## CdAg$_{2}$GeTeS$_{3}$(010) surface [Cm, #8]
r²SCAN+rVV10 results
remark: on (010), S next to Cd, H to S
activation barrier E$_{a}$ for H$_{2}$S(ads) dissociation with the exchange-correlation functional employed: 0.25 eV
transition-state energy for H$_{2}$S dissociation with the trial's functional: -0.64 eV

## Cu2CdSnSeS3 [Cm], (010) surface
r²SCAN+rVV10 results
remark: on (010), S next to Cd, H to S
activation barrier E$_{a}$ for H$_{2}$S(ads) dissociation with the exchange-correlation functional employed: 0.25 eV
transition-state energy for H$_{2}$S dissociation with the trial's functional: -0.69 eV